First-principles data

Ba$_2$NiRhZn$_6$ (R-3m) by r2SCAN → incompressibility 58 GPa
CsKPdF6 (P3m1) by r2SCAN → average Bader charge of Cs 0.95 e, average Bader charge of K 0.92 e, average Bader charge of Pd 1.87 e, average Bader charge of F -0.62 e
PrRe$_2$ (P6$_3$/mmc) by r2SCAN → Fermi-level DOS including spin-orbit effects 0.82 per eV per atom
Cd2Pt3O8 (R-3m) by HSE06 → computed VBM–CBM gap 3.32 eV
La$_2$GaSn (Amm2) by r2SCAN → resistivity–mean free path product along the worst axis 66.6 ×10⁻¹⁶ Ω m², current spin polarisation P 70 %
rubidium pentahydrogen bis(phosphate) (C2/c) by r2SCAN → energy above the ground-state hull 0.0 meV/atom, cohesive energy per atom 4.42 eV per atom, calculated density 2.49 g/cm3
MgIr$_2$Al$_2$ (P4/mbm) by r2SCAN → optical absorption per unit volume of a small spherical particle in water between 400 and 700 nm 17 μm²/μm³, optical absorption per unit volume of a small spherical particle in water between 700 and 1350 nm 6.8 μm²/μm³
TlCuAsSe$_3$ (P2$_1$/m) by r²SCAN+rVV10 → real part ε$_1$ of the complex permittivity for 633 nm light 19, optical dielectric constant (imaginary part, 633 nm) 11
Sr$_3$PdSn$_3$Bi$_2$ (P-62m) by r²SCAN+rVV10 → ΔH$_f$ -0.73 eV per atom
BiZr$_2$Se$_6$ (C2/m) by r²SCAN+rVV10 → average Bader charge of Bi 1.13 e, average Bader charge of Zr 2.03 e, average Bader charge of Se -0.86 e
SrH2 (P63/mmc) by r²SCAN + spin-orbit coupling → SOC-corrected r2SCAN band gap 1.81 eV
(NH$_4$)$_2$TiP$_4$O$_{13}$ (P-1) by r²SCAN+rVV10 → volume per atom 10.3 Å³/atom
Ba$_3$Fe$_2$SnO$_9$ (P-3m1) by r²SCAN+U → plasma energy 1.64 eV, root-mean-square Fermi velocity 2.65 ×10⁵ m/s, ρ·λ 60.0 ×10⁻¹⁶ Ω m², minimum plasma frequency 1.63 eV, maximum plasma frequency 1.66 eV, best-axis ρλ 58.2 ×10⁻¹⁶ Ω m²
NaHg2OsO4 (I-4m2) by r²SCAN+rVV10 → shortest Os–O distance 1.74 Å, shortest Na–O distance 2.19 Å, shortest Hg–O distance 3.20 Å
Hf$_3$RhCu$_2$ (Cmmm) by r2SCAN → n(Hf 5d) per atom summed over filled states 3.1, occupied Hf 5d band centre relative to E$_F$ -2.55 eV, n(Rh 4d) per atom summed over filled states 8.3, occupied Rh 4d band centre relative to E$_F$ -3.43 eV, n(Cu 3d) per atom summed over filled states 9.6, occupied Cu 3d band centre relative to E$_F$ -3.54 eV
Gd2TcGa6 (Fm-3m) by r2SCAN → plasma energy 4.12 eV, root-mean-square Fermi velocity 5.92 ×10⁵ m/s, ρ·λ 18.5 ×10⁻¹⁶ Ω m², current spin polarisation P -14 %